Formula, Case, Method, Remark, Nuclear quadrupole coupling constant C_Q of ¹⁷O [MHz], Quadrupolar asymmetry parameter η_Q
reduced-density amorphous InGaZnO4 (ρ = 5.53 g cm⁻³), "O atom (bonded to 2 Ga and 1 Zn; 3.09 Å from the defect) at an O vacancy holding one H (charge +1; as H on metal; the missing O was bonded to 1 In and 2 Ga; nearest metals Ga at 1.7 Å, In at 2.2 Å, Ga at 2.5 Å, Zn at 3.0 Å and Ga at 3.5 Å)", DFT (r2SCAN), such values missed their lab check; a learned potential made the glass, 5.19, 0.76
amorphous InGaZnO_x (In/Ga/Zn molar ratio 1/2/1), "O atom (bonded to 1 In, 2 Ga and 1 Zn; 3.87 Å from the defect) at an O vacancy (charge +2; the missing O was bonded to 1 In, 1 Ga and 1 Zn; nearest metals Zn at 2.1 Å, Ga at 2.7 Å, In at 2.9 Å, Zn at 3.4 Å and Ga at 3.5 Å)", DFT (r2SCAN), such values missed their lab check; a learned potential made the glass; includes a lasting rearrangement of the glass, 4.71, 0.39